{"compound": "intermetallic MgAg2Cu", "space_group": "I-4m2, tetragonal", "system": "neutral Ag_Mg defect, periodic cell with 36 atoms", "method": "PBEsol", "N(E) within ~0.4 eV of E_F [states/eV per atom]": 0.290}
{"compound": "C15 Co2Ti", "space_group": "Fd-3m, cubic", "system": "Rh_Ti defect, 1 out of 8", "method": "SOGGA", "remark": "doubtful: the average over energy may be far from the value at the Fermi level itself, and can even change the other way", "N(E) within ~0.4 eV of E_F [states/eV per atom]": 1.399}
{"compound": "intermetallic V3Ag2", "space_group": "I4/mmm, tetragonal", "system": "Fe_V defect (8-fold site), 1 out of 15", "method": "r2SCAN+rVV10", "N(E) within ~0.4 eV of E_F [states/eV per atom]": 0.883}
{"compound": "barium palladium silver antimonide (Ba2Pd3AgSb4)", "space_group": "P-4m2, tetragonal", "system": "neutral V_Pd defect (4-fold site), periodic cell with 30 atoms", "method": "PBEsol", "N(E) within ~0.4 eV of E_F [states/eV per atom]": 0.443}